First-principles data

* TiSn3NbS10 in P3m1, neutral missing sulfur atom (site 1 of 10), 45-atom cell, μ_i = μ_i(pure element): HSE06+D3(BJ) (remark: doubtful: it includes the strain energy of another functional's geometry) formation energy 2.18 eV
* ZnAl5S8 in I-4m2, neutral zinc-on-sulfur antisite (next to 3 Al and 1 Zn), 28-atom cell, μ_i = μ_i(pure element): BEEF-vdW (remark: doubtful: it includes the strain energy of another functional's geometry) formation energy 4.18 eV
* Hf2ZrNbN4 in I-4m2, neutral native nitrogen interstitial, 32-atom cell, μ_i = μ_i(pure element): PET-MAD-S 1.6 (machine-learned potential) formation energy 2.99 eV
* SrB2PbO6 in R-3, neutral missing oxygen atom, 40-atom cell, μ_i = μ_i(pure element): GGA-PBEsol formation energy 3.13 eV
* TaVO5 in Pmc21, neutral missing oxygen atom (site 2 of 5), 28-atom cell, μ_i = μ_i(pure element): HSE (remark: doubtful: it includes the strain energy of another functional's geometry) formation energy 5.27 eV
* Hf3Rh3Ni2B in P-62m, neutral rhodium-on-hafnium antisite, 27-atom cell, μ_i = μ_i(pure element): BEEF-vdW (remark: doubtful: it includes the strain energy of another functional's geometry) formation energy 1.22 eV
* Hg5ZnTe6 in P3m1, neutral missing tellurium atom (site 6 of 6), 48-atom cell, μ_i = μ_i(pure element): DFT-LDA (remark: doubtful: it includes the strain energy of another functional's geometry) formation energy 1.97 eV
* KAgC2 in P4/mmm, neutral missing silver atom, 32-atom cell, μ_i = μ_i(pure element): r²SCAN formation energy 3.26 eV
* SrCuGe in P63/mmc, neutral native strontium interstitial, 24-atom cell, μ_i = μ_i(pure element): r²SCAN (remark: doubtful) formation energy 2.95 eV
* BiGaSnTe in R3m, neutral missing bismuth atom, 28-atom cell, μ_i = μ_i(pure element): HSE06+D3(BJ) (remark: doubtful: it includes the strain energy of another functional's geometry) formation energy 1.38 eV
* Ag5Al in P4/mmm, neutral Al vacancy, 24-atom cell, Ag-rich: GGA-PBEsol (remark: doubtful) formation energy 0.68 eV
* Pb3Sn2SSe4 in I4/mmm, neutral lead-on-tin antisite, 30-atom cell, μ_i = μ_i(pure element): r2SCAN+rVV10 (remark: doubtful: the cells may differ in a second way, such as a distortion that only some of them made, so their differences needn't come from the stated change) formation energy -0.50 eV
* TaRu2Pt in P4/mmm, neutral carbon interstitial, 32-atom cell, μ_i = μ_i(pure element): GGA-PBEsol formation energy 0.04 eV
* KIrS2 in R-3m, neutral S interstitial, 28-atom cell, from the pure elements: DFT-LDA (remark: doubtful: it includes the strain energy of another functional's geometry) formation energy 0.94 eV
* Ba2RhIr3Sn4 in P-4m2, neutral missing tin atom (site 3 of 3), 30-atom cell, μ_i = μ_i(pure element): r2SCAN+SOC (remark: doubtful: it includes the strain energy of another functional's geometry) formation energy 3.20 eV
* In4N3P in P3m1, neutral missing indium atom (site 4 of 4), 32-atom cell, μ_i = μ_i(pure element): r2SCAN+SOC (remark: doubtful: it includes the strain energy of another functional's geometry) formation energy 5.00 eV
* Pt9Zn2Sn in P4/mmm, neutral Pt vacancy (site 4 of 4), 24-atom cell, from the pure elements: r²SCAN formation energy 0.86 eV
* Zn6S2SeTe3 in Cm, neutral oxygen interstitial, 36-atom cell, μ_i = μ_i(pure element): r²SCAN formation energy -0.39 eV
* ordered Sc0.25Ga0.125Al0.625N in Cm, neutral missing aluminum atom (site 2 of 4), 64-atom cell, μ_i = μ_i(pure element): r²SCAN formation energy 9.62 eV
* Ti10VSb5 in C2, neutral Ti vacancy (15-fold site), 32-atom cell, from the pure elements: r2SCAN+SOC (remark: doubtful: it includes the strain energy of another functional's geometry) formation energy 1.93 eV
* ordered Cd0.5Zn0.5S0.5Se0.5 in R3m, neutral missing selenium atom (site 3 of 4), 48-atom cell, μ_i = μ_i(pure element): HSE (remark: doubtful: it includes the strain energy of another functional's geometry) formation energy 2.19 eV
* MgLa2FeO6 in R-3, neutral native oxygen interstitial, 40-atom cell, μ_i = μ_i(pure element): GGA-PBEsol formation energy 1.82 eV
* HfMoSb4 in Cm, neutral native antimony interstitial, 48-atom cell, μ_i = μ_i(pure element): HSE formation energy 4.48 eV
* Cu2HgSnS2Se2 in C2, neutral missing mercury atom, 32-atom cell, μ_i = μ_i(pure element): HSE (remark: doubtful: it includes the strain energy of another functional's geometry) formation energy 2.12 eV